Calculated properties

Calculations on the (001) surface of Sc2InN3 in Immm (19.4 Å film) with PBE yield a CBM depth below vacuum of 3.2 eV.
Calculations on a freestanding sheet of BiSb₃Te₆ in Pm, monoclinic (1L) with HSE06+D3(BJ) yield a CBM depth below vacuum of 4.1 eV.
Calculations on a (100)-oriented surface of orthorhombic LaScO₃ (thickness t = 11.5 Å) with B3LYP yield a CBM depth below vacuum of 1.5 eV.
Calculations on the (10-10) surface of wurtzite InP in P63mc (10.8 Å film) with HSE06@PBE yield a CBM depth below vacuum of 3.9 eV. Experiment gives InP (F-43m) an electron affinity of 4.35 eV.
Calculations on a (112̄0)-oriented surface of GaAlN₂ in P3m1, trigonal (thickness t = 4.8 Å) with r2SCAN+D3(BJ) yield a CBM depth below vacuum of 3.7 eV.
With HSE06, we obtain for a freestanding sheet of 1T-HfS₂ in P3̄m1, trigonal (1L) a CBM depth below vacuum of 4.9 eV.
Calculations on a freestanding sheet of 3R-WS₂ (2 layers thick) with HSE03 (remark: doubtful) yield a CBM depth below vacuum of 3.7 eV.
With SCAN, we obtain for a (100)-oriented surface of theta-Al₂O₃ (thickness t = 11.5 Å) a CBM depth below vacuum of 2.1 eV. Experimentally, Al2O3 (phase not stated) has an electron affinity of 1.35 eV.
With LDA, we obtain for a (110)-oriented surface of tetragonal AgGaS₂ (thickness t = 5.9 Å) a CBM depth below vacuum of 4.6 eV.
Calculations on a (112̄0)-oriented surface of CdZnS₂ in P3m1, trigonal (thickness t = 3.9 Å) with PBE yield a CBM depth below vacuum of 3.6 eV.
Calculations on a (010)-oriented surface of Ga₂AlN₃ in Immm, orthorhombic (thickness t = 8.3 Å) with PBEsol yield a CBM depth below vacuum of 3.7 eV.
With WC, we obtain for a freestanding sheet of SnPtSe₄ a CBM depth below vacuum of 4.6 eV.
Calculations on a freestanding sheet of Sb₂O₂BrI in P4mm, tetragonal (2 layers thick) with PBE+D3(BJ) (remark: doubtful) yield a CBM depth below vacuum of 5.4 eV.
Calculations on a (112̄0)-oriented surface of ferroelectric LiNbO₃ (thickness t = 10.3 Å) with PBEsol yield a CBM depth below vacuum of 3.9 eV. In the lab, LiNbO3 (R3c) shows an electron affinity of 1.5 eV.
Calculations on a (010)-oriented surface of AlTaO₄ in Pbcn, orthorhombic (thickness t = 11.3 Å) with r2SCAN yield a CBM depth below vacuum of 3.5 eV.
With PBE+D3(BJ), we obtain for a freestanding sheet of bulk Janus 3R-MoSSe (4 layers thick) (remark: doubtful) a CBM depth below vacuum of 3.6 eV.
With PBEsol, we obtain for a (010)-oriented surface of SiGeO₄ in Cmmm, orthorhombic (thickness t = 12.4 Å) a CBM depth below vacuum of 5.8 eV.
Calculations on a (112̄0)-oriented surface of MgCdZn₂S₄ in P3m1, trigonal (thickness t = 5.9 Å) with PBE yield a CBM depth below vacuum of 3.3 eV.
Calculations on a freestanding sheet of SnO in Pmn2₁, orthorhombic (4 layers thick) with LDA yield a CBM depth below vacuum of 3.6 eV. In experiments on SnO (P4/nmm), the electron affinity is 3.8 eV (printed film about 4 nm thick, UPS).
With PBE+D3(BJ), we obtain for a (101)-oriented surface of defect stannite ZnGa₂S₄ (thickness t = 18.6 Å) a CBM depth below vacuum of 4.0 eV.
Calculations on a (112̄0)-oriented surface of B₂NP in P3m1, trigonal (thickness t = 7.2 Å) with PBE yield a CBM depth below vacuum of 3.9 eV.
Calculations on the (010) surface of PtGeO3 in Cc (17.6 Å film) with r2SCAN yield a CBM depth below vacuum of 5.3 eV.
Calculations on a (001)-oriented surface of BaS₂ in Cmcm, orthorhombic (thickness t = 9.0 Å) with PBE+D3(BJ) yield a CBM depth below vacuum of 3.0 eV.
With PBE0@PBE, we obtain for a sheet of PbF4 in I4/mmm (3 layers) a CBM depth below vacuum of 7.9 eV.